When Ba2BiTaO6 in C2/m (-1.5% biaxial strain in the (010) plane) is calculated with hybrid DFT (HSE06), the lattice parameter a is 10.28 Å, the b is 6.114 Å, the lattice parameter c is 6.002 Å, the density is 8.197 g/cm3, the average nearest-neighbor distance is 2.147 Å and the min. Ba–1NN distance is 2.637 Å.